At the DFT-r2SCAN level, In substituting for Al in Sc2Pd3Al (P-3m1) (1 in 8) shows a substitution energy of 0.27 eV. At the r2SCAN+D3(BJ)-ATM level, a Si atom occupying a Hg lattice site in beta-HgS (1/27 substitution) (remark: doubtful) shows a substitution energy of -0.01 eV. At the DFT-r2SCAN level, a Mn atom occupying a Zn lattice site in SnZnCu₂S₄ (I4̄) (1/4 substitution) shows a substitution energy of -0.28 eV. According to DFT-PBEsol, an In atom occupying a Co lattice site in ZrCo₂Si₂ (I4/mmm) (1/10 substitution) has a substitution energy of 3.37 eV. According to DFT-PBEsol, a Pb atom occupying a Mg lattice site (site 1 of 5) in YMg₁₅ (P6̄m2) (1/45 substitution) has a substitution energy of -0.21 eV. At the r2SCAN+rVV10 level, a Cr atom occupying a W lattice site in ζ-Fe2N-type W₂C (1/16 substitution) shows a substitution energy of 0.25 eV. At the r2SCAN+rVV10 level, a Ru atom occupying a Ti lattice site in K2NiF4-type TiSr₂O₄ (1/5 substitution) (remark: doubtful: it includes the strain energy of another functional's geometry) shows a substitution energy of 6.80 eV. According to DFT-PBEsol, a Sc atom occupying a Zr lattice site in PdTiZr (P4/nmm) (1/8 substitution) has a substitution energy of -0.08 eV. According to PBEsol+D3(BJ), Sb substituting for Ge in cubic antiperovskite Ca3GeO (Pm-3m) (1 in 8) (remark: doubtful: it includes the strain energy of another functional's geometry) has a substitution energy of -0.76 eV. At the DFT-HSE06 level, a Li atom occupying a Pd lattice site (site 2 of 4) in Pd₉Hf₂Mg (P4/mmm) (1/18 substitution) shows a substitution energy of 0.63 eV. According to MACE-MPA-0+D3(BJ) (machine-learned potential), Te substituting for Se in BiSeO3Cl (P212121) (1 in 4) has a substitution energy of -0.67 eV. At the SevenNet-0+D3(BJ) (machine-learned potential) level, a S atom occupying an O lattice site in AuO (I4₁/a) (1/16 substitution) shows a substitution energy of 0.18 eV. According to DFT-PBEsol, a Lu atom occupying an In lattice site (site 1 of 3) in In₂Pt₃ (P6₃/mmc) (1/16 substitution) has a substitution energy of -1.64 eV. At the DFT-r2SCAN level, an O atom occupying a S lattice site (site 4 of 4) in MnY₂S₄ (Cmc2₁) (1/16 substitution) (remark: not the ground state) shows a substitution energy of -1.87 eV. According to r2SCAN+rVV10, a Mn atom occupying a W lattice site in hP12-WB₂ (P6₃/mmc) (1/16 substitution) has a substitution energy of 0.68 eV. At the DFT-r2SCAN level, a Ga atom occupying a Hf lattice site in 1T-HfTe₂ (1/9 substitution) (remark: doubtful: it includes the strain energy of another functional's geometry) shows a substitution energy of 3.04 eV.